{"formula": "hcp Ir", "sg": "P63/mmc", "case": "(0001) surface, 11.1 Å film", "xc": "vdW-DF-C09", "density of electronic states g(E) within roughly 0.2 eV on either side of the Fermi level [states/eV per atom]": 1.123}
{"formula": "trigonal ordered Mg0.25Zn0.75S", "sg": "#156", "case": "neutral Cu at an interstitial site (Cu_i), 32-atom cell, from the pure elements", "xc": "PBE", "ΔE_f [eV]": 2.8}
{"formula": "trigonal TiMoSe2Te2", "sg": "#156", "case": "neutral Te-on-Se antisite defect (TeSe) (next to 3 Mo), 24-atom cell, from the pure elements", "xc": "rev-vdW-DF2", "ΔE_f [eV]": 0.5}
{"formula": "InGa2N3", "sg": "Cm", "case": "Cd substituting for In (site 1 of 2), 1 in 4", "xc": "PW91", "remark": "doubtful: it includes the strain energy of another functional's geometry", "substitution energy E_sub [eV]": 2.0}
{"formula": "GaP", "xc": "r2SCAN", "maximum zone-centre phonon frequency ω_max of the modelled cell [cm-1]": 368.7}
{"formula": "rhombohedral ordered Ga0.5Al1.5O3", "sg": "#146", "case": "neutral interstitial O (O_i), 40-atom cell, from the pure elements", "xc": "MACE-MPA-0 (machine-learned potential)", "ΔE_f [eV]": 3.7}
{"formula": "(110)-oriented orthorhombic Fe2PtPd surface", "sg": "#47", "case": "8.7 Å film", "xc": "PBE", "magnetic moment per atom [μ_B/atom]": 1.7}
{"formula": "B1 ZrC", "case": "neutral Zr-site vacancy (VZr), 32-atom cell", "xc": "RPBE", "density of electronic states g(E) within roughly 0.4 eV on either side of the Fermi level [states/eV per atom]": 0.266}